DFT results

crystal; space group; theory; result
Bi₃Pd₁₂Zr; #123; r2SCAN meta-GGA; "per-atom electron population of the occupied Bi(6p) states 3.0; occupied Bi 6p band center relative to the Fermi level -4.60 eV"
K₂Ni₂S₄Zr; #2; r2SCAN meta-GGA; "per-atom electron population of the occupied K(3p) states 6.0; normalized first moment of the occupied K 3p projected density of states about the VBM -14.84 eV; per-atom electron population of the occupied Ni(3d) states 8.7; normalized first moment of the occupied Ni 3d projected density of states about the VBM -2.10 eV; per-atom electron population of the occupied Zr(4d) states 2.7; per-atom electron population of the occupied S(3p) states 4.9"
La₂Na₃S₆U; #12; r2SCAN meta-GGA; "per-atom electron population of the occupied S(3p) states 4.8; normalized first moment of the occupied S 3p projected density of states about the VBM -3.52 eV"
HfZr2NbO; P4/mmm; r2SCAN meta-GGA; "per-atom electron population of the occupied O(2p) states 4.8; occupied O 2p band center relative to the Fermi level -7.57 eV"
Fe₄KO₁₂P₃; #14; r²SCAN+U; "per-atom electron population of the occupied O(2p) states 5.1; normalized first moment of the occupied O 2p projected density of states about the VBM -4.85 eV"
Co₅MgMnO₁₂; #1; r²SCAN+U+rVV10; "per-atom electron population of the occupied Co(3d) states 7.0; normalized first moment of the occupied Co 3d projected density of states about the VBM -2.95 eV; per-atom electron population of the occupied Mn(3d) states 4.8; normalized first moment of the occupied Mn 3d projected density of states about the VBM -3.93 eV; per-atom electron population of the occupied O(2p) states 4.9; normalized first moment of the occupied O 2p projected density of states about the VBM -3.26 eV"
FeGeSc; #189; r2SCAN meta-GGA; "per-atom electron population of the occupied Ge(4p) states 3.5; occupied Ge 4p band center relative to the Fermi level -2.92 eV"
BaRh2Cu3; Cmcm; r2SCAN meta-GGA; "per-atom electron population of the occupied Ba(5p) states 6.0; occupied Ba 5p band center relative to the Fermi level -13.51 eV; per-atom electron population of the occupied Rh(4d) states 8.5; occupied Rh 4d band center relative to the Fermi level -2.39 eV; per-atom electron population of the occupied Cu(3d) states 9.8; occupied Cu 3d band center relative to the Fermi level -2.75 eV"
AgCsI₃K; #11; r²SCAN+rVV10; "per-atom electron population of the occupied I(5p) states 5.6; normalized first moment of the occupied I 5p projected density of states about the VBM -1.05 eV"
Mg2Al4Si5O18; Cccm; r2SCAN meta-GGA; "per-atom electron population of the occupied Al(3p) states 0.7; normalized first moment of the occupied Al 3p projected density of states about the VBM -3.61 eV; per-atom electron population of the occupied Si(3p) states 0.9; normalized first moment of the occupied Si 3p projected density of states about the VBM -4.21 eV; per-atom electron population of the occupied O(2p) states 5.2; normalized first moment of the occupied O 2p projected density of states about the VBM -2.58 eV"
LaY2In; Imm2; r2SCAN meta-GGA; "per-atom electron population of the occupied La(5d) states 2.4; occupied La 5d band center relative to the Fermi level -1.17 eV; per-atom electron population of the occupied La(4f) states 0.1; occupied La 4f band center relative to the Fermi level -0.70 eV; per-atom electron population of the occupied Y(4d) states 1.9; occupied Y 4d band center relative to the Fermi level -1.14 eV"
F₆IrK₃; #14; r2SCAN meta-GGA; "per-atom electron population of the occupied K(3p) states 6.0; normalized first moment of the occupied K 3p projected density of states about the VBM -12.98 eV; per-atom electron population of the occupied Ir(5d) states 7.0; normalized first moment of the occupied Ir 5d projected density of states about the VBM -1.74 eV; per-atom electron population of the occupied F(2p) states 5.6; normalized first moment of the occupied F 2p projected density of states about the VBM -4.83 eV"
BiCoLa₃; #6; r²SCAN+rVV10; "per-atom electron population of the occupied La(5d) states 2.3; occupied La 5d band center relative to the Fermi level -1.84 eV; per-atom electron population of the occupied La(4f) states 0.2; occupied La 4f band center relative to the Fermi level -1.48 eV; per-atom electron population of the occupied Co(3d) states 7.9; occupied Co 3d band center relative to the Fermi level -1.96 eV"
ZrTi3Sb2P2; P3m1; r2SCAN meta-GGA; "per-atom electron population of the occupied Zr(4d) states 3.2; occupied Zr 4d band center relative to the Fermi level -2.75 eV; per-atom electron population of the occupied Ti(3d) states 3.0; occupied Ti 3d band center relative to the Fermi level -2.21 eV; per-atom electron population of the occupied Sb(5s) states 1.6; occupied Sb 5s band center relative to the Fermi level -9.68 eV"
P₄Sc₅Se; #87; r2SCAN meta-GGA; "per-atom electron population of the occupied Sc(3d) states 1.8; occupied Sc 3d band center relative to the Fermi level -3.24 eV; per-atom electron population of the occupied P(3p) states 4.1; occupied P 3p band center relative to the Fermi level -3.14 eV; per-atom electron population of the occupied Se(4p) states 4.7; occupied Se 4p band center relative to the Fermi level -4.64 eV"
C₂₈H₃₀MnN₆O₈S₂; #2; r²SCAN+rVV10; "per-atom electron population of the occupied N(2p) states 3.2; normalized first moment of the occupied N 2p projected density of states about the VBM -5.12 eV; per-atom electron population of the occupied H(1s) states 0.6; normalized first moment of the occupied H 1s projected density of states about the VBM -6.54 eV; per-atom electron population of the occupied Mn(3d) states 5.2; normalized first moment of the occupied Mn 3d projected density of states about the VBM -1.82 eV"
AuI₄O₁₂Rb; #5; r2SCAN meta-GGA; "per-atom electron population of the occupied O(2p) states 4.9; normalized first moment of the occupied O 2p projected density of states about the VBM -2.19 eV"
Mg4AgAu5; P4/mmm; r2SCAN meta-GGA; "per-atom electron population of the occupied Ag(4d) states 9.9; occupied Ag 4d band center relative to the Fermi level -4.59 eV; per-atom electron population of the occupied Au(5d) states 9.8; occupied Au 5d band center relative to the Fermi level -4.92 eV"
Cs3PbZn2F9; P-3m1; r2SCAN meta-GGA; "per-atom electron population of the occupied Zn(3d) states 10; normalized first moment of the occupied Zn 3d projected density of states about the VBM -3.90 eV; per-atom electron population of the occupied F(2p) states 5.8; normalized first moment of the occupied F 2p projected density of states about the VBM -2.72 eV"
CuHf₄N₃; #166; r2SCAN meta-GGA; "per-atom electron population of the occupied Cu(3d) states 9.7; occupied Cu 3d band center relative to the Fermi level -3.26 eV; per-atom electron population of the occupied Hf(5d) states 2.6; occupied Hf 5d band center relative to the Fermi level -3.83 eV; per-atom electron population of the occupied N(2p) states 4.1; occupied N 2p band center relative to the Fermi level -5.96 eV"
Hf₄Ru₅Sn; #123; r2SCAN meta-GGA; "per-atom electron population of the occupied Sn(5p) states 2.6; occupied Sn 5p band center relative to the Fermi level -4.65 eV"
Mo₂Ta₃V; #123; r2SCAN meta-GGA; "per-atom electron population of the occupied Ta(5d) states 3.9; occupied Ta 5d band center relative to the Fermi level -2.07 eV; per-atom electron population of the occupied V(3d) states 3.8; occupied V 3d band center relative to the Fermi level -1.57 eV; per-atom electron population of the occupied Mo(4d) states 5.4; occupied Mo 4d band center relative to the Fermi level -2.03 eV"
F₆GaIn₂Li; #225; r2SCAN meta-GGA; "per-atom electron population of the occupied In(5s) states 1.8; normalized first moment of the occupied In 5s projected density of states about the VBM -1.31 eV; per-atom electron population of the occupied In(5p) states 0.5; normalized first moment of the occupied In 5p projected density of states about the VBM -4.75 eV; per-atom electron population of the occupied Ga(4s) states 0.4; normalized first moment of the occupied Ga 4s projected density of states about the VBM -7.88 eV"
AgS₅Sr₂U; #36; r²SCAN+rVV10; "per-atom electron population of the occupied Ag(4d) states 9.8; normalized first moment of the occupied Ag 4d projected density of states about the VBM -3.47 eV; per-atom electron population of the occupied U(6d) states 2.7; per-atom electron population of the occupied U(5f) states 2.8; normalized first moment of the occupied U 5f projected density of states about the VBM -1.31 eV; per-atom electron population of the occupied S(3p) states 4.8"
BInIr₃; #221; r2SCAN meta-GGA; "per-atom electron population of the occupied Ir(5d) states 7.9; occupied Ir 5d band center relative to the Fermi level -3.35 eV; per-atom electron population of the occupied In(5s) states 1.1; occupied In 5s band center relative to the Fermi level -7.31 eV; per-atom electron population of the occupied In(5p) states 2.0; occupied In 5p band center relative to the Fermi level -4.62 eV"
LuPrSe₃; #63; r²SCAN+rVV10; "per-atom electron population of the occupied Pr(5d) states 1.8; per-atom electron population of the occupied Lu(5d) states 1.9; per-atom electron population of the occupied Lu(4f) states 14; normalized first moment of the occupied Lu 4f projected density of states about the VBM -4.66 eV; per-atom electron population of the occupied Se(4p) states 4.7; normalized first moment of the occupied Se 4p projected density of states about the VBM -2.42 eV"
Ga₃I₈SrTl₃; #166; r²SCAN+rVV10; "per-atom electron population of the occupied I(5p) states 5.3; normalized first moment of the occupied I 5p projected density of states about the VBM -2.33 eV"
cubic B₇ClNi₃O₁₃; -; r²SCAN+U; "per-atom electron population of the occupied Cl(3p) states 5.7; normalized first moment of the occupied Cl 3p projected density of states about the VBM -1.10 eV"
Cs₂O₃Th; #12; r2SCAN meta-GGA; "per-atom electron population of the occupied O(2p) states 4.9; normalized first moment of the occupied O 2p projected density of states about the VBM -1.08 eV"
TaTe₃; #11; r²SCAN+rVV10; "per-atom electron population of the occupied Ta(5d) states 4.0; occupied Ta 5d band center relative to the Fermi level -3.09 eV; per-atom electron population of the occupied Te(5s) states 1.8; occupied Te 5s band center relative to the Fermi level -11.64 eV; per-atom electron population of the occupied Te(5p) states 4.2; occupied Te 5p band center relative to the Fermi level -3.34 eV"
BaHS₂Sc; #123; r2SCAN meta-GGA; "per-atom electron population of the occupied Ba(5p) states 6.0; normalized first moment of the occupied Ba 5p projected density of states about the VBM -12.09 eV; per-atom electron population of the occupied Sc(3d) states 1.6; per-atom electron population of the occupied H(1s) states 1.4; normalized first moment of the occupied H 1s projected density of states about the VBM -2.44 eV; per-atom electron population of the occupied S(3p) states 5.1"
Pd₂RhSb₄; #12; r2SCAN meta-GGA; "per-atom electron population of the occupied Rh(4d) states 8.5; occupied Rh 4d band center relative to the Fermi level -2.97 eV; per-atom electron population of the occupied Pd(4d) states 9.3; occupied Pd 4d band center relative to the Fermi level -3.70 eV; per-atom electron population of the occupied Sb(5s) states 1.7; occupied Sb 5s band center relative to the Fermi level -9.59 eV"